When Sr2YFe2AlO7 (space group Ima2) is calculated with r2SCAN+U, the density is 4.91 g/cm³ and the energy above competing phases is 62 meV/atom.

We ran harmonic phonons in HSE06 (as a correction to r2SCAN's) on calcium ferrite-type SrSc2O4 and found that its root-mean-square displacement of O along one axis at 298 K by HSE06 is 0.072 Å and its mean frequency of O's phonons by HSE06 is 404 cm⁻¹.

When the Sc5Ga3(0 0 1) surface (space group C2/m) is calculated with r²SCAN, the work function is 3.16 eV.

We ran Boltzmann equation in r2SCAN+U on ilmenite-type MnSnO3 (remark: without scattering by spins) and found that its ratio of the best direction's lattice thermal conductivity to the worst's at 300 K by the Boltzmann equation in r2SCAN+U is 1.34, its lattice thermal conductivity in its worst direction at 300 K by the Boltzmann equation in r2SCAN+U is 6.98 W/(m K) and its mean lattice thermal conductivity in r2SCAN+U at 300 K is 8.56 W/(m K).

When Li2InAlTe4 (space group I-4) is calculated with r²SCAN, the volume is 31.8 Å³ per atom.

We ran Boltzmann equation in r2SCAN+rVV10, with P's mass set to 74.9 on Ge3AsP2 (space group C2/m) (temperature: 300, mass of: P, mass: 74.9) and found that its mean lattice thermal conductivity at 300 K by the Boltzmann equation in r2SCAN, with one element's mass changed is 16.94 W/(m K), its lattice thermal conductivity in its best direction at 300 K by the Boltzmann equation in r2SCAN, with one element's mass changed is 34.99 W/(m K), its lattice thermal conductivity in its worst direction at 300 K by the Boltzmann equation in r2SCAN, with one element's mass changed is 2.09 W/(m K), its ratio of the best direction's lattice thermal conductivity to the worst's at 300 K by the Boltzmann equation in r2SCAN, with one element's mass changed is 16.72, its mean lattice thermal conductivity with one isotope of each element at 300 K by the Boltzmann equation in r2SCAN, with one element's mass changed is 17.95 W/(m K) and its mean width of the phonons, as a share of their frequency, at 300 K by the Boltzmann equation in r2SCAN, with one element's mass changed is 0.43 %.

We ran r²SCAN on elpasolite Rb2KGaF6 (space group Fm-3m) and found that its bulk modulus is 43 GPa.

We ran r²SCAN on the half-Heusler MgPtSb(1 0 0) surface (space group F-43m) and found that its surface energy is 1.13 J/m².

We ran r²SCAN on the Y5Ge3C(10-12) surface (space group P63/mcm) and found that its work function is 3.33 eV.

When Ba2Ag2Sn (space group C2/c) is calculated with r²SCAN, the shear modulus is 17 GPa and the Young's modulus is 44 GPa.

When chalcopyrite CuAlTe2 is calculated with HSE06 with spin-orbit coupling, the theoretical band gap is 1.99 eV. In experiments on it, the band gap is 2.06 eV.

When the Ag5Te4(3 1 0) surface (space group I4/m) is calculated with r2SCAN+rVV10, the surface energy is 0.44 J/m².